Calculated properties

We ran LDA on a (110) film of Pt2Nb (roughly 10 angstroms thick) and found that its density of states N(E) averaged over approximately EF ± 0.2 eV is 0.620 states/eV per atom.

When the (100) face of monoclinic Sn4Au4Cu3In in C2/m (6.6 Å slab) is calculated with PBEsol (remark: doubtful), the density of states N(E) averaged over approximately EF ± 0.2 eV is 0.404 states/eV per atom.

When the (110) surface of LaYAgAl in P4mm (7.6 Å film) is calculated with PBEsol, the density of states N(E) averaged over approximately EF ± 0.2 eV is 1.014 states/eV per atom.

We ran r²SCAN on the (110) face of orthorhombic Ti3PN in Cmcm (6.0 Å slab) and found that its density of states N(E) averaged over approximately EF ± 0.2 eV is 0.826 states/eV per atom.

When tetragonal ZnPdSrGe2 in I-4m2 is calculated with r²SCAN, the density of states N(E) averaged over approximately EF ± 0.2 eV is 0.320 states/eV per atom.

We ran HSE06 on the (001) surface of Ir5Al6 in Immm (12.7 Å film) and found that its density of states N(E) averaged over approximately EF ± 0.2 eV is 0.227 states/eV per atom.

We ran N12 on the (110) face of cubic MnMoV2 in F-43m (4.2 Å slab) and found that its density of states N(E) averaged over approximately EF ± 0.2 eV is 1.277 states/eV per atom.

We ran AM05 on the (100) face of monoclinic Ag2RhF8 in C2/m (9.6 Å slab) and found that its density of states N(E) averaged over approximately EF ± 0.2 eV is 0.754 states/eV per atom, its near-EF spin polarization is -58.81 % and its max. atomic spin moment ms is 0.927 Bohr magnetons.

When the (110) face of α-BiLi (21.3 Å slab) is calculated with r²SCAN+SOC, the density of states N(E) averaged over approximately EF ± 0.2 eV is 0.253 states/eV per atom.

We ran r²SCAN+SOC on the (110) face of tetragonal InIr4Y5 in P4/mmm (7.1 Å slab) (remark: doubtful) and found that its density of states N(E) averaged over approximately EF ± 0.2 eV is 0.521 states/eV per atom.

We ran PBEsol on the (10-10) surface of Ti3Co2Cu3 in P-62m (16.8 Å film) and found that its density of states N(E) averaged over approximately EF ± 0.2 eV is 0.793 states/eV per atom.

We ran LDA on tetragonal Nb8Ta in I4/mmm and found that its density of states N(E) averaged over approximately EF ± 0.2 eV is 1.486 states/eV per atom.

When the (10-11) face of trigonal Y2Mg4Ca3 in P-3m1 (12.9 Å slab) is calculated with HISS, the density of states N(E) averaged over approximately EF ± 0.2 eV is 0.748 states/eV per atom.

We ran HSE12s on the (11-20) face of rhombohedral Pt3Co in R-3m (8.2 Å slab) and found that its density of states N(E) averaged over approximately EF ± 0.2 eV is 0.356 states/eV per atom, its near-EF spin polarization is -28.97 % and its max. atomic spin moment ms is 2.564 Bohr magnetons.

We ran HSE12s on MoCo8 in I4/mmm and found that its density of states N(E) averaged over approximately EF ± 0.2 eV is 0.427 states/eV per atom, its near-EF spin polarization is -8.25 % and its max. atomic spin moment ms is 2.121 Bohr magnetons.

We ran r²SCAN+SOC on the (010) face of monoclinic La6SbTe3S2 in C2/m (6.5 Å slab) and found that its density of states N(E) averaged over approximately EF ± 0.2 eV is 0.529 states/eV per atom.

When the (10-11) face of rhombohedral Cd2BaLi2Ge2 in R-3m (11.7 Å slab) is calculated with r²SCAN, the density of states N(E) averaged over approximately EF ± 0.2 eV is 0.186 states/eV per atom.

We ran MS-PBEl on RuPt2Al4 in R-3m and found that its density of states N(E) averaged over approximately EF ± 0.2 eV is 0.267 states/eV per atom.

When the (001) face of orthorhombic VTaSi in Pnma (7.8 Å slab) is calculated with HSE06, the density of states N(E) averaged over approximately EF ± 0.2 eV is 0.427 states/eV per atom.

When the (110) face of tetragonal CuLa3 in P4/mmm (7.7 Å slab) is calculated with r²SCAN (remark: doubtful), the density of states N(E) averaged over approximately EF ± 0.2 eV is 1.379 states/eV per atom.

When tetragonal NbScSi in P4/nmm is calculated with HSE06, the density of states N(E) averaged over approximately EF ± 0.2 eV is 0.682 states/eV per atom.

We ran r²SCAN on the (100) face of tetragonal GaAg2SrGe in I4mm (9.0 Å slab) and found that its density of states N(E) averaged over approximately EF ± 0.2 eV is 0.338 states/eV per atom.

When the (001) face of tetragonal CrTa2 in I4/mmm (14.5 Å slab) is calculated with HSE06, the density of states N(E) averaged over approximately EF ± 0.2 eV is 0.592 states/eV per atom.

We ran r²SCAN+SOC on the (110) face of tetragonal SnTa8 in I4/mmm (20.8 Å slab) and found that its density of states N(E) averaged over approximately EF ± 0.2 eV is 1.039 states/eV per atom.